According to HISS, monoclinic MgSr₅Se₅S [Cm, #8] (remark: doubtful: it includes the strain energy of another functional's geometry) has a formation energy referenced to the C2/m phases of Sr₅MgS₆ and Sr₅MgSe₆ of 4.854 meV per atom.

At the r2SCAN+D4 level, monoclinic MgSr₅Se₄S₂ [C2/m, #12] (remark: doubtful: it includes the strain energy of another functional's geometry) shows a formation energy referenced to the C2/m phases of Sr₅MgS₆ and Sr₅MgSe₆ of 7.293 meV per atom.